Simulation summary

formula & symmetry & system & method & remark & electron band mass [m_0] \\
\hline
Sn2Pt2SSe7 & Cm & sheet, 1 layer & LDA & - & 0.47 \\
ordered W$_{0.5}$Mo$_{0.5}$SSe & Pmc2$_{1}$, no. 26 & free-standing 2D crystal, 1L nanosheet & rev-vdW-DF2 & doubtful & 0.47 \\
BeAg2Cl4 & I-42m & - & GFN1-xTB (tight binding) & - & 0.75 \\
MoOBr$_{4}$ & P1, no. 1 & - & rev-vdW-DF2 & - & 0.65 \\
Ta3TeI7 & P63mc & - & r2SCAN+D3(BJ)+SOC & - & 0.98 \\
ordered MgTe$_{0.75}$S$_{0.25}$ & Amm2, no. 38 & - & r2SCAN & - & 0.28 \\
Be$_{4}$SiC$_{3}$N$_{8}$ & C2, no. 5 & - & PBEsol & - & 0.40 \\
CdI$_{2}$ & P-3m1, no. 164 & free-standing 2D crystal, 4-layer & mBEEF & - & 0.52 \\
MoW$_{2}$S$_{4}$Te$_{2}$ & Cm, no. 8 & free-standing 2D crystal, 1L nanosheet & r2SCAN+rVV10 & doubtful & 0.61 \\
YLa$_{7}$O$_{12}$ & Pm, no. 6 & - & r2SCAN & - & 0.86 \\
SiSe$_{2}$ & P-4m2, no. 115 & free-standing 2D crystal, 3-layer & rVV10 & - & 0.19 \\
KN$_{3}$ & R-3m, no. 166 & - & SCAN+rVV10 & - & 1.01 \\
Sc$_{2}$SrS$_{4}$ & Cmcm, no. 63 & - & r2SCAN & - & 0.58 \\
Ga$_{4}$AlN$_{3}$As$_{2}$ & P1, no. 1 & - & HSE06 & - & 0.13 \\
InSbSe & Pm & sheet, 2 layers & r2SCAN+rVV10 & - & 0.26 \\
ordered ScTa$_{0.25}$Nb$_{0.75}$O$_{4}$ & C2, no. 5 & - & PBEsol & - & 2.11 \\